Calculated properties

When Al1 Ga1 N10 Sc6 Y2 [C2, No. 5] is calculated with DFT-HSE06, the mean distance from Ga to its 6 nearest neighbours is 2.270 Å and the mean distance from Al to its 6 nearest neighbours is 2.178 Å.

When Ag2 Cu1 Sc3 Se6 [P-31m, No. 162] is calculated with MACE-MPA-0 (machine-learned potential), the bulk modulus is 67 GPa.